First-principles data

When the initial uptake of tetraisopropoxohafnium with no inhibitor on bare Cu(111) surface relative to amorphous Ta2O5 with 4.7 OH nm⁻² (precursor partial pressure 10 Pa) is calculated with transition-state theory on optB88-vdW//r2SCAN+rVV10 (no better than guessing on published processes) (remark: r2SCAN+rVV10 missed its lab check on sticking probabilities; first steps on ideal surfaces, not a film's selectivity; one patch of a glass that a learned potential made; the limits are for a further step that takes 1 s or no time; the slab has a lower form; this approach missed its lab check on selectivity; uptake on Cu(111) may be too high; uptake on Ta2O5 may be too high), the lower limit of log_10[R_uptake(Cu(111))/R_uptake(Ta2O5)] at 250 °C is -1.0, the lower limit of log_10[R_uptake(Cu(111))/R_uptake(Ta2O5)] at 350 °C is -2.1, the upper limit of log10(R_Cu(111)/R_Ta2O5) for uptake at 250 °C is 0.0 and the upper limit of log10(R_Cu(111)/R_Ta2O5) for uptake at 350 °C is -0.1.